{"formula": "α-cristobalite SiO2(101) with 4.9 single silanols per nm²", "case": "band of the Hf-O stretch of OH bonded to Hf (mixed with the motion of the slab's own bonds; the higher in wavenumber of 2 such; one mode per cell) at the reacting site before the step O-Hf(C5H5)(OH)2* + H2O → O-Hf(OH)3* + CpH (earlier: HfCp(NMe2)3 binds at O-H and loses NMe2 as HNMe2, then H2O replaces the grafted group's NMe2 with OH, releasing HNMe2 (twice)), 1.6 nm² cell", "xc": "rev-vdW-DF2", "average interatomic distance in the bonds that stretch [Å]": 1.949}